DFT results

HSE03 gives Al2GaInSc2N6 (space group No. 38) (remark: doubtful: it includes the strain energy of another functional's geometry) a ΔE_mix vs. I4mm ScInAlN3 and I4mm ScGaAlN3 of 16.18 meV/atom.